Calculated properties

Te3Se3 in R3, (21-31) surface | r²SCAN+rVV10 | surface formation energy 0.29 J m⁻²
Fe2Se3S in P21, (10-1) surface, no spin | r²SCAN+rVV10 | surface formation energy 1.51 J m⁻²
trigonal CaMg₂Se₃ in P3̄m1, trigonal | r²SCAN+rVV10 | shear elastic modulus 41 GPa | Young's modulus 102 GPa
Mn2NiBe in P4/nmm, no spin | r²SCAN | crystallographic density Dx 7.49 g cm⁻³ | atomization energy per atom 3.60 eV per atom | DOS(EF) 0.964 per eV per atom
monoclinic F₄Nb₃O₅ in C2/m, monoclinic | r²SCAN+rVV10 | crystallographic density Dx 3.93 g cm⁻³ | energy relative to the most stable decomposition products 21 meV atom⁻¹ | atomization energy per atom 6.29 eV per atom | DOS(EF) 0.29 per eV per atom
LuCu6Ta7O22 in C2, temperature: 300 | Boltzmann equation in the hybrid HSE06 | average lattice thermal conductivity at 300 K (HSE06) 1.65 W/(m·K) | mean fractional phonon linewidth ⟨Γ/ω⟩ at T = 300 K from HSE06 4.4 % | HSE06 BTE fraction of phonon thermal conductivity arising from intermode tunneling at 300 K 42.64 %
tetragonal O₄SbSc in I4₁md, tetragonal, temperature: 300 | Boltzmann equation in PET-MAD, on a structure that the potential relaxed and DFT didn't | off-diagonal fraction κOD/κL at 300 K (phonon Boltzmann transport, MLFF) 2.06 % | proportion of heat-carrying phonon scattering due to 4-phonon interactions at 300 K (Peierls-Boltzmann equation, machine-learning force field) 3.8 % | phonon MFP at 50% of cumulative κL at 300 K from the Boltzmann transport equation with an MLIP 64.3 nm | BTE-calculated a-axis lattice thermal conductivity κL at T = 300 K using a machine learning potential (MLP) 17.44 W/(m·K) | lattice thermal conductivity κb at 300 K from BTE calculations with an ML potential 17.44 W/(m·K) | MLIP-based BTE lattice thermal conductivity along c at 300 K 24.22 W/(m·K)
cubic Al₂Ba₃HgO₅Te in P2₁3, cubic | r²SCAN | calculated energy gap 2.57 eV
monoclinic O₈TlV₃ in P2₁/m, monoclinic | r²SCAN+U | magnetization M 0.00 μB/atom
rhombohedral CaNd₃Sc₄Te₈ in R3m, rhombohedral | r²SCAN, from the optical spectrum | intraband plasma energy ħω_p 1.84 eV
orthorhombic BaGa₂O₄ (barium gallate) in Pna2₁, orthorhombic | r²SCANh | high-frequency dielectric constant 3.15 | lowest optical phonon frequency at Γ 51 cm^-1 | highest Γ-point phonon frequency including LO–TO splitting 853 cm^-1
MoO3 in Pmc21 | r²SCAN | shear elastic modulus 40 GPa | Young's modulus 84 GPa